Simulation summary

According to HSE06, tetragonal InLuScZn (No. 139) ((110) in-plane biaxial strain of -1.5%) has an atomic volume of 21.7 Å³ per atom.
According to GGA-PBEsol, rhombohedral MgPbS2 (No. 166) (remark: doubtful) has a static εr of 38.7.